monoclinic Cu₂SnTe₃ (Cc, #9) by r²SCAN+rVV10 => N(EF) 0.054 per eV per atom
rhombohedral AgO₈S₂Sn (R-3, #148) by HSE06 hybrid DFT => calculated minimum direct band gap 1.36 eV, calculated fundamental gap including spin–orbit effects 1.11 eV